Simulation summary

aluminum chloride (AlCl3) [R-3] | r²SCAN+D3(BJ) | calculated minimum direct energy gap 6.186 eV
B1 barium oxide, +1% biaxial strain in the (110) plane | r2SCAN meta-GGA | lowest optical-branch frequency at the BZ center (negative for an imaginary mode) 78.42 cm-1
AuPd4Sn [C2] | DFT (PBEsol) | shear sound speed (polycrystalline) 1.879 km s⁻¹ | Debye characteristic temperature from elastic data 252.1 K
Al2As3In2P [P3m1] | TASK | calculated minimum direct energy gap 1.901 eV
Al2O6PbSn [Amm2] | r2SCAN meta-GGA | atomic volume 11.3 Å^3/atom
Ca3F2Sn [Cmcm], +1.6% biaxial strain in the (001) plane | r²SCAN+D3(BJ) | atomic volume 23.0 Å^3/atom
AgBCuGaO4 [I-4] | r2SCAN meta-GGA | lowest optical-branch frequency at the BZ center (negative for an imaginary mode) -60.20 cm-1
KLaTi2O6 [Imm2], on the lattice of KLaSn2O6 | LC-ωPBE | calculated E_g 9.48 eV
CsKS [R-3m] | PET-OMAD-S (machine-learned potential) | Hill shear modulus 7.34 GPa | Young's modulus E in the Hill approximation 19.26 GPa | second-order elastic constant C11 25.58 GPa | second-order elastic constant C12 12.27 GPa | second-order elastic constant C13 13.45 GPa | second-order elastic constant C33 24.68 GPa
NaYBi2O6 [R3] | BLYP | atomic volume 16.0 Å^3/atom
AlNiTa [Imma] | r²SCAN+rVV10 | E_f -0.48 eV per atom
S2TeZn3 [I-4m2], -1% uniaxial strain along [001] | r2SCAN meta-GGA | lattice thermal conductivity at room temperature, averaged over x, y and z 12.19 W/mK | lattice thermal conductivity perpendicular to the c axis at room temperature 14.00 W/mK | average κ_L at room temperature (isotopically pure) 12.84 W/mK